Computed values

We ran RPBE ΔSCF on r²SCAN+rVV10 geometries on a Co atom (in C11H10Co2O5; bonded to 4 C, and to 4 Co of the surface) of the adsorbed product of the step CCTBA → CO* + C11H10Co2O5* (CCTBA dissociates at its Co-C bond) on bare (0001)-oriented cobalt surface (coverage 1.19 per nm²) (remark: its lab check passed, but had no case like this; the product may have lower forms; about the mean of a spin-split line; less sure for a transition metal in a compound) and found that its core-level Co 2p3/2 binding-energy shift (relative to the substrate's own line) is 0.71 eV.